First-principles data

According to DFT-r2SCAN, In₂MgSr (space group #63) has a CIE 1976 lightness of 81, an a* of 2, a CIE b* of -3 and a CIELAB chroma C* of 3.

At the DFT-r2SCAN level, Al₄CuNi₅ (space group #123) shows a CIE 1976 lightness of 75, an a* of 5, a CIE b* of 7 and a CIELAB chroma C* of 8.

At the DFT-r2SCAN level, ZnPdNi₂Sc₄ (space group #166) shows a CIE 1976 lightness of 69, an a* of -3, a CIE b* of 1 and a CIELAB chroma C* of 3.

According to DFT-r2SCAN, RuZr₂ (space group #123) has a CIE 1976 lightness of 79, an a* of 0.00, a CIE b* of 2 and a CIELAB chroma C* of 2.